DFT results

Compound; Space group; Method; Cell volume per atom [Å³/atom]
BaGa₂Se₄; I4/m, No. 87; r2SCAN meta-GGA; 29.0